DFT results

Calculations on a surface Ru atom (bonded to H and 12 Ru; 2.1 Å below the adsorbate-free surface's top heavy atom; one of 3 alike) beside intact adsorbed SiH2(NEt2)2 on 1 ML H(fcc)/Ru(0001) (adsorption density 0.63 nm⁻²) with r2SCAN on r2SCAN+rVV10 geometries (remark: at best metastable, as a reacted form is lower) yield an initial-state Bader charge of Ru (no core hole) of 0.04 e and a Ru Bader charge (core-hole state, incl. hole charge) of -0.26 e.